Computed values

* trigonal MgCd₂O₃ in P3m1, #156: PBEsol ΔH_f -1.5 eV per atom
* r-BN in R3m, #160, two-dimensional (2D) nanosheet, 2-layer-thick film: rev-vdW-DF2 hole eff. mass (directional harmonic avg.) 1.323 m₀
* trigonal Si₃Ge₂Sn in P3m1, #156, neutral Ge-on-Si antisite defect (Ge_Si) (next to 1 Ge and 3 Sn), 24 atoms per supercell: PBEsol average outward relaxation of the first-neighbor shell around the defect 0.032 angstrom, maximum atomic displacement in the host lattice 0.041 angstrom
* BiSbSe3 in R3m: r²SCAN+rVV10 (remark: doubtful: the gap is so narrow that the bands may be crossed or inverted) calculated band gap E_g 0.1 eV